First-principles data

tetragonal AuPd2In (I4/mmm)
functional: DFT (r2SCAN)
theoretical density: 13.07 g/cm^3
⟨dNN⟩: 2.826 Å
lattice parameter a: 4.192 Å
lattice constant c: 7.586 Å
mean bond length between the Pd site and its 12 nearest neighbours: 2.872 Å

rhombohedral Zn2SnSiO6 (R3)
functional: RS-DDH
calculated band gap Eg: 4.75 eV

hexagonal Ta3Sn2PbSe6 (P-62m)
functional: DFT (LDA)
remark: doubtful: it includes the strain energy of another functional's geometry
heat of formation: -0.66 eV/atom

NbMoSeTe3 (P3m1), -3% biaxial strain in the (0001) plane
functional: rVV10
calculated band gap Eg: 0.00 eV

Rb3SO4F (P-43m)
functional: SevenNet-l3i5 (machine-learned potential)
remark: without LO-TO splitting
highest phonon wavenumber at q = 0 (without LO–TO splitting): 1026 1/cm

monoclinic CdHgZn2Te4 (Cm)
functional: TASK
calculated band gap Eg: 1.30 eV

orthorhombic Sr2CdO3 (Imm2), +1.6% isotropic strain within the (001) plane
functional: DFT (PBEsol)
lattice parameter a: 3.613 Å
unit-cell edge length b: 14.96 Å
lattice constant c: 3.515 Å
theoretical density: 5.867 g/cm^3
⟨dNN⟩: 2.389 Å
minimum first-shell distance around Cd: 2.388 Å

CaMgAl (P4/nmm), at 2 GPa
functional: hybrid DFT (HSE06)
atomic volume: 25.1 A^3/atom